DFT results

| Crystal | Space group | Functional | Formation energy from the elements [eV/atom] |
|---|---|---|---|
| Ca2YGe2Si2 | P42/nmc | DFT (r2SCAN) | -0.64 |
| Ba2O8Si2Zr | P4bm | DFT (r2SCAN) | -3.33 |
| Br4CoCu2 | I-42m | r²SCAN+U+rVV10 | -0.46 |
| La2ZnSb4 | P-4m2 | DFT (r2SCAN) | -0.94 |